{"compound": "LaAl2B28", "space_group": "P1", "method": "r2SCAN meta-GGA", "occupation n_5d per La atom": 1.8, "lanthanum 5d band centre (filled states only, valence band top at zero) [eV]": -5.58, "occupation n_4f per La atom": 0.3, "lanthanum 4f band centre (filled states only, valence band top at zero) [eV]": -3.36, "occupation n_3p per Al atom": 1.2, "aluminum 3p band centre (filled states only, valence band top at zero) [eV]": -8.08}
{"compound": "Cs4CaZn3F12", "space_group": "R-3m", "method": "r2SCAN meta-GGA", "electron effective mass in the ab plane [m_e]": 0.52, "me*[001] [m_e]": 0.47}
{"compound": "Hf3K10Mo12O48Pb", "space_group": "R-3", "method": "r2SCAN meta-GGA", "electron effective mass mn* (density of states) [m_e]": 9.7, "Nc at 300 K [cm^-3]": 7.6e+20, "energy distance from the lowest conduction band to the next [eV]": 0.00, "valence-band density-of-states effective mass [m_e]": 14, "NV (300 K) [cm^-3]": 1.3e+21, "VB1–VB2 splitting [eV]": 0.88}
{"compound": "FeMn4N2Zn", "space_group": "P-6m2", "method": "r2SCAN meta-GGA", "ρ × λ (worst axis) [×10⁻¹⁶ Ω m²]": 45.1}
{"compound": "HO8Se2Tl3", "space_group": "Cm", "method": "r²SCAN shifted to the HSE06 gap", "direct absorption onset at α = 1 μm⁻¹ [eV]": 4.95, "calculated absorption threshold measured from the band-gap energy [eV]": 0.07, "direct absorption onset at α = 10 μm⁻¹ [eV]": 5.19, "direct optical absorption coefficient α at λ = 589 nm [per μm]": 0.00, "ideal solar cell efficiency η (thickness L = 0.5 μm, direct absorption) [%]": 0.0}
{"compound": "In3Sr", "space_group": "Pmmn", "method": "r2SCAN meta-GGA", "reflectance at a wavelength of 450 nm [%]": 65, "reflectance at a wavelength of 550 nm [%]": 64, "reflectance at a wavelength of 633 nm [%]": 64, "reflectance at a wavelength of 650 nm [%]": 64}
{"compound": "O24P6Sb2TiV3", "space_group": "P1", "method": "r²SCAN+U", "bulk modulus B [GPa]": 83}
{"compound": "I5Li2Mn", "space_group": "Cm", "method": "r²SCAN+U+rVV10", "principal component of the electric field gradient at the lithium site [×10²¹ V/m²]": -0.031, "EFG asymmetry parameter η at the Li site": 0.57, "Li quadrupolar coupling constant CQ (absolute value) [MHz]": 0.030, "highest ν_NQR(Li) [MHz]": 0.016, "principal component of the electric field gradient at the manganese site [×10²¹ V/m²]": 1.25, "EFG asymmetry parameter η at the Mn site": 0.12}
{"compound": "B7Gd3Mn", "space_group": "Cmcm", "method": "r2SCAN meta-GGA", "occupation n_5d per Gd atom": 2.2, "centroid of the occupied Gd 5d PDOS (EF = 0) [eV]": -3.30, "occupation n_4f per Gd atom": 7.0, "centroid of the occupied Gd 4f PDOS (EF = 0) [eV]": -4.45, "occupation n_3d per Mn atom": 5.6, "centroid of the occupied Mn 3d PDOS (EF = 0) [eV]": -2.62}
{"compound": "AuLa2", "space_group": "C2/m", "method": "r2SCAN meta-GGA", "C_abs/V of a small sphere in water (400–700 nm) [μm²/μm³]": 23, "C_abs/V of a small sphere in water (700–1350 nm) [μm²/μm³]": 3.9}
{"compound": "Ba2Ga6O11", "space_group": "Pnnm", "method": "r2SCAN meta-GGA", "me*[001] [m_e]": 0.33, "me*[100] [m_e]": 0.34, "electron effective mass along [010] [m_e]": 0.37}
{"compound": "LiCdPuO5", "space_group": "C2/c", "method": "r²SCAN+U", "average Bader volume of Li [Å3]": 3.2, "average Bader volume of Cd [Å3]": 18.0, "average Bader volume of Pu [Å3]": 13.0, "average Bader volume of O [Å3]": 15.8}
{"compound": "C28H34Cl4Cu2N4O2", "space_group": "P1", "method": "r²SCAN+rVV10 shifted to the HSE06 gap", "n(589 nm) at 25° from the b axis": 1.59, "index of refraction at 37° to the a-axis for a wavelength of 589 nm": 1.88, "refractive index n for 589 nm light polarised at 17° to the c axis": 2.10}
{"compound": "Ge2IrY", "space_group": "Immm", "method": "r2SCAN meta-GGA", "CIE 1976 lightness": 71, "colour parameter a*": 1, "colour coordinate b*": -1, "CIELAB chroma": 1}
{"compound": "Rb5AlMo4O16", "space_group": "P1", "method": "r2SCAN meta-GGA", "volume per atom [Å³/atom]": 19.3}
{"compound": "Hf8Mg", "space_group": "I4/mmm", "method": "r2SCAN meta-GGA", "hyperbolic window width [eV]": 0.00, "average imaginary part of the interband relative permittivity (800–2500 nm)": 49}
{"compound": "Au2Ca3Sr4", "space_group": "C2/m", "method": "r2SCAN meta-GGA", "stiffness coefficient c44 [GPa]": 5.9, "stiffness coefficient c55 [GPa]": 8.5, "stiffness coefficient c66 [GPa]": 14.8, "stiffness coefficient c15 [GPa]": 0.5, "stiffness coefficient c25 [GPa]": 1.4, "stiffness coefficient c35 [GPa]": -0.6}
{"compound": "CoCrLa2O6", "space_group": "P21/c", "method": "r²SCAN+U", "magnetic moment on the cobalt atom [μB]": 0.07, "magnetic moment on the chromium atom [μB]": 2.39}
{"compound": "Fe2Rh3Pd", "space_group": "P4/mmm", "method": "r2SCAN meta-GGA", "dNN(Fe–Rh) [Å]": 2.52, "dNN(Rh–Pd) [Å]": 2.79}
{"compound": "Al4Co3", "space_group": "R-3m", "method": "r2SCAN meta-GGA", "slope of ln(magnetic moment) vs. ln(volume)": 14.7, "bulk modulus (K) [GPa]": 133}
{"compound": "As4MnSr4", "space_group": "P42/nmc", "method": "r²SCAN+rVV10", "formation energy from the elements [eV/atom]": -1.16}
{"compound": "BiCuO6Te", "space_group": "P2/c", "method": "HSE06 hybrid DFT", "calculated band gap Eg [eV]": 1.86}
{"compound": "Ag9Au2Sn", "space_group": "P4/mmm", "method": "r2SCAN meta-GGA", "density of states at the Fermi level [per eV per atom]": 0.28}
{"compound": "MgN2Pa2Sb2", "space_group": "C2/m", "method": "HSE06 hybrid DFT", "calculated band gap Eg [eV]": 0.42}